DFT results

second intermediate in the aqueous cleavage of the Ge-O bond of Ge(OH)3-OSiH3 (a cluster model of SiGe's oxide) by H3PO4, 6 further explicit waters, etchant at 1 mol/L, associative path; at this point: adduct / ωB97M-V/SMD//B3LYP-D4 / Wiberg bond index (WBI) for the Ge-O bond to the departing group: 0.38 / IAO charge on the central Ge atom: 1.75 e / IAO charge on the leaving O: -0.84 e